DFT results

formula & functional & result \\
\hline
silver alloyed with 0.15% tin and having 25 nm grains with Σ5(310) boundaries & PBE saddles and defect formation energies, linear in coverage & Ea(Ag) at the annealed GB coverage 0.360 eV \\
silver alloyed with 0.8% hafnium and having 25 nm grains with Σ5(310) boundaries & VASP (PBEsol) with Borisov's relation & Ea(Ag) at the annealed GB coverage 0.428 eV; solute concentration within the grains 0.527 at%; energy change upon segregation ΔE_seg -0.312 eV \\